Computed values

crystal	space group	case	theory	remark	result
Ba2Zr7O16	R-3	F on O's site, site 18f at 0.01 0.27 0.96, in the growth that favours it most	r2SCAN with HSE06 band edges	further charges may be stable	defect formation energy at mid-gap -1.26 eV
La2CuSbS5(100) surface	Ima2, No. 46	top layer half a plane of S, then LaSbS, from the bulk band edges	r2SCAN	-	conduction band minimum below the vacuum level 3.9 eV
ScSe2	C2/m, No. 12	substitutional Sb impurity at the Se site, site 4i at 0.46 0 0.79, in the growth that favours it most	r2SCAN with HSE06 band edges	further charges may be stable	defect formation energy of the +3 charge state for EF at the valence band edge 1.60 eV; defect formation energy of the +1 charge state for EF at the valence band edge 2.02 eV; defect formation energy of the -1 charge state for EF at the valence band edge 2.82 eV
C8H8Cu2N8	P21/c	(011) surface, ending in N over N2H	r2SCAN+rVV10	-	outward displacement of the outermost N atoms relative to the slab centre -0.58 Å